Simulation summary

PBEsol predicts that CsKGe2Bi2 (space group P3m1) (remark: without LO-TO splitting) has a highest zone-center phonon frequency of 188 cm-1.